{"compound": "epsilon-TaN", "space_group": "P-62m", "method": "DFT (r2SCAN)", "a-axis resistivity at room temperature [micro-ohm cm]": 11, "resistivity parallel to c at room temperature [micro-ohm cm]": 12, "lab value": "resistivity = 128 μΩ cm (ε)"}
{"compound": "cesium nickel fluoride CsNi2F6", "space_group": "Fd-3m", "method": "r²SCAN+U", "mean on-site interatomic force constant (IFC) for Cs [N/m]": 22, "mean on-site interatomic force constant (IFC) for Ni [N/m]": 341, "mean on-site interatomic force constant (IFC) for F [N/m]": 99}
{"compound": "Zr3Pd4Sb4", "space_group": "I-42m", "method": "DFT (r2SCAN)", "remark": "signs depend on the cell's orientation", "electro-optic coefficient r41 [pm/V]": 1.00, "electro-optic coefficient r63 [pm/V]": 0.98}
{"compound": "tantalum oxide TaO2", "space_group": "Pbca", "system": "n-type carriers", "method": "HSE06 + spin-orbit coupling", "maximum PF/τ at room temperature [×10¹⁰ W/(m K² s)]": 3.5, "maximum PF/τ at 600 K [×10¹⁰ W/(m K² s)]": 9.8, "maximum PF/τ at 900 K [×10¹⁰ W/(m K² s)]": 18}
{"compound": "Sm2Pd2Cd", "space_group": "P4/mbm", "method": "DFT (r2SCAN)", "ħω_p [eV]": 3.8, "square root of the mean-square Fermi velocity [×10⁶ m/s]": 0.42, "Allen–Dynes logarithmically averaged phonon energy [meV]": 9.0, "ħω̄_2 [meV]": 10, "electron-phonon coupling constant λ times mean square phonon energy [meV²]": 62, "phonon energy ħω where cumulative λ(ω) reaches λ/2 [meV]": 9.1}
{"compound": "CuAl2Si2O7F2", "space_group": "Pnma", "method": "hybrid DFT (HSE06)", "optical permittivity ε_opt": 2.66, "refraction index": 1.63, "birefringence": 0.060, "reflectance R (hν < E_g)": 0.058, "optical polarizability [Å³ per formula unit]": 12.6}
{"compound": "chalcopyrite GaAs0.5P0.5", "space_group": "I-42d", "method": "DFT (r2SCAN)", "dE_g/dT at room temperature [meV/K]": -0.43, "zero-point motion correction to the bandgap [meV]": -86, "vibrational correction to the energy gap at room temperature including zero-point motion [meV]": -168, "change in band gap from 0 to 300 K [meV]": -82, "average electronic dielectric constant": 10.30}
{"compound": "SrSiO3", "space_group": "Pna21", "system": "at 300 K", "method": "DFT (r2SCAN)", "median heat-carrier speed in the least thermally conductive direction [km/s]": 2.1, "median phonon lifetime (heat-carrying modes, minimum-κ direction) [ps]": 11}
{"compound": "niobium iridium indium antimonide Nb2Ir2InSb", "space_group": "I-42d", "system": "at 600 kelvin", "method": "DFT (r2SCAN)", "wavenumber below which vibrational modes carry 50% of the heat current [1/cm]": 60, "wavenumber below which vibrational modes carry 90% of the heat current [1/cm]": 152}
{"compound": "BiInTa2O8", "space_group": "P-1", "method": "DFT (r2SCAN)", "ε(0)": 38.7}
{"compound": "MgSO4·H2O", "space_group": "C2/c", "system": "holes", "method": "r²SCAN + spin-orbit coupling", "remark": "The holes are so heavy that they may hop rather than move in bands, which the calculation assumes", "absolute Seebeck coefficient S(T = 900 K) at doping level N = 1e+18 cm⁻³ [μV K⁻¹]": 866, "absolute Seebeck coefficient S(T = 900 K) at doping level N = 1e+19 cm⁻³ [μV K⁻¹]": 667, "absolute Seebeck coefficient S(T = 900 K) at doping level N = 1e+20 cm⁻³ [μV K⁻¹]": 469, "absolute Seebeck coefficient S(T = 900 K) at doping level N = 1e+21 cm⁻³ [μV K⁻¹]": 273}
{"compound": "barium iron iridium oxide Ba3FeIr2O9", "space_group": "P63/mmc", "method": "r²SCAN+U", "rms vibrational amplitude of barium in the c direction at 298 K [Å]": 0.088, "rms displacement of Ba perpendicular to c at 298 K [Å]": 0.080, "rms vibrational amplitude of iron in the c direction at 298 K [Å]": 0.069, "rms displacement of Fe perpendicular to c at 298 K [Å]": 0.069, "rms vibrational amplitude of iridium in the c direction at 298 K [Å]": 0.056, "rms displacement of Ir perpendicular to c at 298 K [Å]": 0.057}
{"compound": "Cs2SiF6", "space_group": "Fm-3m", "method": "DFT (r2SCAN)", "Cs RMS displacement per axis at 298 K [Å]": 0.157, "Si RMS displacement per axis at 298 K [Å]": 0.140, "F RMS displacement per axis at 298 K [Å]": 0.169}
{"compound": "HgGeSe", "space_group": "Pmn21", "method": "r²SCAN and r²SCAN+rVV10", "maximum polar-mode LO frequency ω_LO [1/cm]": 236}
{"compound": "gadolinium bismuth oxide Gd3Bi5O12", "space_group": "I-43m", "method": "r²SCAN and HSE06", "maximum polar-mode LO frequency ω_LO [1/cm]": 647}
{"compound": "Y3ONTe2", "space_group": "Pnma", "system": "at 600 K", "method": "DFT (r2SCAN)", "wavenumber below which vibrational modes carry 50% of the heat current [1/cm]": 48, "wavenumber below which vibrational modes carry 90% of the heat current [1/cm]": 173}
{"compound": "Cu3AsS4", "space_group": "I-42m", "system": "holes", "method": "r²SCAN + spin-orbit coupling", "remark": "The undoped crystal's own electrons and holes change the coefficient by 10 μV/K or more up to 10²⁰ per cm³ at 300 K, up to 10²⁰ at 600 K and up to 10²¹ at 900 K, and the second set's often at heavier doping and lower temperature too. Those values hang on the overlap, and on giving electrons and holes the same relaxation time. r2SCAN can close a real gap. HSE06 gives these bands a gap of 0.72 eV", "absolute Seebeck coefficient S(T = 900 K) at doping level N = 1e+18 cm⁻³ [μV K⁻¹]": 48, "absolute Seebeck coefficient S(T = 900 K) at doping level N = 1e+19 cm⁻³ [μV K⁻¹]": 52, "absolute Seebeck coefficient S(T = 900 K) at doping level N = 1e+20 cm⁻³ [μV K⁻¹]": 92, "absolute Seebeck coefficient S(T = 900 K) at doping level N = 1e+21 cm⁻³ [μV K⁻¹]": 149}
{"compound": "AsOF3", "space_group": "P1", "system": "holes", "method": "HSE06 + spin-orbit coupling", "maximum PF/τ at room temperature [×10¹⁰ W/(m K² s)]": 11, "maximum PF/τ at 600 K [×10¹⁰ W/(m K² s)]": 17, "maximum PF/τ at 900 K [×10¹⁰ W/(m K² s)]": 18}
{"compound": "MgMnTeO6", "space_group": "P312", "method": "r²SCAN+U", "heat capacity per unit mass at constant volume and 298 K [J g⁻¹ K⁻¹]": 0.519}
{"compound": "yellow-phase CsSnI3", "space_group": "Pnma", "method": "r²SCAN+rVV10", "cesium phonon band centre [1/cm]": 52, "tin phonon band centre [1/cm]": 78, "iodine phonon band centre [1/cm]": 62}
{"compound": "Cu2Al2Se3S", "space_group": "C2", "system": "electrons", "method": "HSE06 + spin-orbit coupling", "absolute Seebeck coefficient S(T = 600 K) at doping level N = 1e+18 cm⁻³ [μV K⁻¹]": -372, "absolute Seebeck coefficient S(T = 600 K) at doping level N = 1e+19 cm⁻³ [μV K⁻¹]": -186, "absolute Seebeck coefficient S(T = 600 K) at doping level N = 1e+20 cm⁻³ [μV K⁻¹]": -78}
{"compound": "K3Zn2F7", "space_group": "I4/mmm", "system": "at 300 K", "method": "DFT (r2SCAN)", "median mean free path Λ of thermal energy carriers [nm]": 6.3, "median group speed of heat-conducting phonon modes [km/s]": 2.5, "median lifetime of heat-carrying phonons [ps]": 2.4}
{"compound": "CuMg(SO4)2", "space_group": "P21/c", "method": "DFT (r2SCAN)", "RMS atomic displacement (Cu, a axis, 298 K) [Å]": 0.108, "rms vibrational amplitude of Cu in the b direction at 298 K [Å]": 0.088, "rms vibrational amplitude of copper in the c direction at 298 K [Å]": 0.074, "RMS atomic displacement (Mg, a axis, 298 K) [Å]": 0.082, "rms vibrational amplitude of Mg in the b direction at 298 K [Å]": 0.085, "rms vibrational amplitude of magnesium in the c direction at 298 K [Å]": 0.082}
{"compound": "MoAlB MAB phase", "space_group": "Cmcm", "method": "r²SCAN + spin-orbit coupling", "remark": "The undoped crystal's own electrons and holes change the coefficient by 10 μV/K or more up to 10²¹ per cm³ at 300 K, up to 10²¹ at 600 K and up to 10²¹ at 900 K, and the second set's often at heavier doping and lower temperature too. Those values, of which some even have their sign reversed, hang on the overlap, and on giving electrons and holes the same relaxation time. r2SCAN can close a real gap. HSE06 gives these bands no gap", "ratio of electrical conductivity to relaxation time at room temperature without doping [×10¹⁸ per Ω m s]": 190, "ratio of electrical conductivity to relaxation time at 600 K without doping [×10¹⁸ per Ω m s]": 190, "ratio of electrical conductivity to relaxation time at 900 K without doping [×10¹⁸ per Ω m s]": 190}
{"compound": "As2Se2S", "space_group": "R3m", "system": "n-type carriers", "method": "r²SCAN + spin-orbit coupling", "remark": "The undoped crystal's own electrons and holes change the coefficient by 10 μV/K or more up to 10¹⁹ per cm³ at 900 K, and the second set's often at heavier doping and lower temperature too. Those values hang on the gap, and on giving electrons and holes the same relaxation time. r2SCAN usually makes a gap too narrow. HSE06 gives these bands a gap of 0.97 eV", "absolute Seebeck coefficient S(T = 600 K) at doping level N = 1e+18 cm⁻³ [μV K⁻¹]": -560, "absolute Seebeck coefficient S(T = 600 K) at doping level N = 1e+19 cm⁻³ [μV K⁻¹]": -374, "absolute Seebeck coefficient S(T = 600 K) at doping level N = 1e+20 cm⁻³ [μV K⁻¹]": -197, "absolute Seebeck coefficient S(T = 600 K) at doping level N = 1e+21 cm⁻³ [μV K⁻¹]": -108}
{"compound": "ordered Hg0.5Cd0.5Te", "space_group": "Cm", "method": "r²SCAN + spin-orbit coupling", "remark": "The undoped crystal's own electrons and holes change the coefficient by 10 μV/K or more up to 10¹⁸ per cm³ at 300 K, up to 10¹⁹ at 600 K and up to 10¹⁹ at 900 K, and the second set's often at heavier doping and lower temperature too. Those values, of which some even have their sign reversed, hang on the gap, and on giving electrons and holes the same relaxation time. r2SCAN usually makes a gap too narrow. HSE06 gives these bands a gap of 0.46 eV", "ratio of electrical conductivity to relaxation time along the highest-conductivity axis at room temperature without doping [×10¹⁸ per Ω m s]": 0.13, "ratio of electrical conductivity to relaxation time along the highest-conductivity axis at 600 K without doping [×10¹⁸ per Ω m s]": 0.64, "ratio of electrical conductivity to relaxation time along the highest-conductivity axis at 900 K without doping [×10¹⁸ per Ω m s]": 1.4, "σ_2/τ (undoped, 300 K) [×10¹⁸ per Ω m s]": 0.13, "σ_2/τ (undoped, 600 K) [×10¹⁸ per Ω m s]": 0.62, "σ_2/τ (undoped, 900 K) [×10¹⁸ per Ω m s]": 1.4}
{"compound": "barium zinc chloride BaZnCl4", "space_group": "Pbcn", "method": "r²SCAN+rVV10", "shortest Zn–Cl distance [Å]": 2.26, "shortest Ba–Cl distance [Å]": 3.14}
{"compound": "silver magnesium nickel fluoride Ag2MgNiF6", "space_group": "Fm-3m", "method": "r²SCAN+U and HSE06", "remark": "has imaginary modes", "optical permittivity ε_opt": 2.57, "refraction index": 1.60, "birefringence": 0.000, "reflectance R (hν < E_g)": 0.054, "optical polarizability [Å³ per formula unit]": 9.97, "maximum polar-mode LO frequency ω_LO [1/cm]": 592}
{"compound": "Tb3NS3", "space_group": "Pnma", "system": "at 300 kelvin", "method": "DFT (r2SCAN)", "intragrain lattice thermal conductivity along a for a grain size of 100 nm [W/mK]": 1.2, "lattice contribution to the thermal conductivity along b within one grain of size 100 nm [W/mK]": 3.5, "κ_L along c in a single 100 nm grain [W/mK]": 0.93}
{"compound": "Sr-Pd compound SrPd", "space_group": "Cmcm", "system": "hole-type charge carriers", "method": "r²SCAN + spin-orbit coupling", "remark": "The undoped crystal's own electrons and holes change the coefficient by 10 μV/K or more up to 10²¹ per cm³ at 300 K, up to 10²¹ at 600 K and up to 10²¹ at 900 K, and the second set's often at heavier doping and lower temperature too. Those values, of which some even have their sign reversed, hang on the overlap, and on giving electrons and holes the same relaxation time", "absolute Seebeck coefficient S(T = 600 K) at doping level N = 1e+18 cm⁻³ [μV K⁻¹]": -14, "absolute Seebeck coefficient S(T = 600 K) at doping level N = 1e+19 cm⁻³ [μV K⁻¹]": -13, "absolute Seebeck coefficient S(T = 600 K) at doping level N = 1e+20 cm⁻³ [μV K⁻¹]": -6, "absolute Seebeck coefficient S(T = 600 K) at doping level N = 1e+21 cm⁻³ [μV K⁻¹]": 40}
{"compound": "Au2AsP2", "space_group": "C2/m", "system": "n-type carriers", "method": "HSE06 + spin-orbit coupling", "absolute Seebeck coefficient S(T = 900 K) at doping level N = 1e+18 cm⁻³ [μV K⁻¹]": -23, "absolute Seebeck coefficient S(T = 900 K) at doping level N = 1e+19 cm⁻³ [μV K⁻¹]": -45, "absolute Seebeck coefficient S(T = 900 K) at doping level N = 1e+20 cm⁻³ [μV K⁻¹]": -92}
{"compound": "CsEr6CI12", "space_group": "R-3", "method": "r²SCAN+rVV10", "mean on-site interatomic force constant (IFC) for Cs [N/m]": 13, "mean on-site interatomic force constant (IFC) for Er [N/m]": 127, "mean on-site interatomic force constant (IFC) for C [N/m]": 53, "mean on-site interatomic force constant (IFC) for I [N/m]": 61}